Calculated properties

With PET-OMat-S (machine-learned potential), we obtain for ScAuAl [P-62c] ((10-10) plane strained biaxially by +1.6%, remaining dimensions unchanged) an energy relative to the unstrained structure of 6.615 meV/atom and an average of the two in-plane principal stresses (tension taken as positive) of 3.370 GPa.

With DFT-PBEsol, we obtain for InGa5B2P8 [R3m] (+1.6% uniaxial strain along [0001], other dimensions held) an energy relative to the unstrained structure of 2.840 meV/atom and a longitudinal stress in uniaxial tension (+) or compression (−) of 3.320 GPa.

With PET-OMat-S (machine-learned potential), we obtain for Be2Mg3Se2Te3 [R3m] ((0001) plane strained biaxially by +2%, remaining dimensions unchanged) an energy relative to the unstrained structure of 6.122 meV/atom and an average of the two in-plane principal stresses (tension taken as positive) of 1.734 GPa.

With PET-OMat-S (machine-learned potential), we obtain for Y2Ni2Ga3 [C2/m] (shear strain of +3% between the [010] and [001] directions) an energy relative to the unstrained structure of 3.505 meV/atom and a tangential stress of 2.091 GPa.